DFT results

| formula | space group | case | method | remark | result |
|---|---|---|---|---|---|
| InGaZnO₄ (IGZO) | P2/m | O interstitial, Ga and Zn ordered in rows, charge +1, spin 1/2, about Cs symmetry, nucleus: O with 1 O at 1.31 Å, 1 Ga at 2.04 Å and 1 In at 2.31 Å, part of the defect and with the most spin | DD-PBE0 on HSE06 geometries | the state is in doubt | ¹⁷O isotropic hyperfine coupling constant -41.9 MHz; electron–nuclear dipolar coupling constant T for ¹⁷O (A∥ = A_iso + 2T) -85.4 MHz; site spin magnetisation (Voronoi-cell integration) 0.488 electrons |
| an O vacancy near the interface of amorphous SiO2 on amorphous InGaZnO4 (model 2) | - | 1.8 Å into the amorphous SiO2 from interface 1, total charge 0, reaction: Si-Si + a free H atom → Si• + H-Si, or a bridge of H | LC-ωPBE + transition-state theory with a kT/h prefactor | one path at one site in one model; may include a change elsewhere in the stack; not checked against measurements | base-10 logarithm of the reverse rate constant (s⁻¹) including zero-point energy at 125 °C -18.3; base-10 logarithm of the reverse rate constant (s⁻¹) including zero-point energy at 400 °C -5.3 |
| CHC(O)O(ads) on Ir(211) | - | - | rev-vdW-DF2 | - | net adsorbate charge (Bader partitioning of the electron density) -0.79 e; change in work function due to adsorption of one adsorbate per 1.09 nm² 0.08 eV; highest unscaled harmonic adsorbate frequency ω_max 2973 cm⁻¹ |
| amorphous Ga2O3 | - | one H2 molecule, at one cell's bottleneck, in a ring of 4 Ga and 4 O atoms, centred 1.98 Å from the nearest atom of the undisturbed glass, closest contact H to O 1.89 Å | PBE0-D3(BJ) on r2SCAN+rVV10 geometries | not checked against measurements; a learned potential made the glass; for the intact gas, which may also react with the glass | activation energy for permeation, from the gas phase to the top of the easiest path through the glass 1.43 eV |
| Lu-doped wurtzite GaN with Lu on 16.7% of cation sites | - | (0001) epitaxial film, +3% biaxial strain, alloy modeled by one Ga₄₀Lu₈N₄₈ SQS, polarization reversal of 48 formula units along the lowest path found without constraints | r2SCAN+rVV10 | not checked against measurements | switching barrier Eb 80.5 meV per formula unit |
| polar dissociation of an isolated W(C₂H₄)(CO)₅ molecule to W(C₂H₄)(CO)₄⁻ and CO⁺ by electron impact | - | - | PBE0-D3(BJ)//ωB97X-D3(BJ) | not checked against measurements | thermochemical threshold at 0 K 13.90 eV |
| BaHg₂Tl₂ | P4₂/mnm | structure optimized with r2SCAN | PBEsol + Boltzmann transport with a constant mean free path | not checked against measurements | Δρ⊥/ρ0 (orbital, averaged over three axes, Bλ = 100 T·nm) 4.4 %; Δρ⊥/ρ0 (orbital, averaged over three axes, Bλ = 1000 T·nm) 69 %; orbital contribution to the longitudinal magnetoresistance at Bλ = 100 T nm, averaged over x, y and z 2.4 %; orbital contribution to the longitudinal magnetoresistance at Bλ = 1000 T nm, averaged over x, y and z 28 % |
| Mo (molybdenum) | Im3̄m | migration of the H interstitial, path: the lowest for long-range travel | PBEsol | - | migration energy 0.16 eV |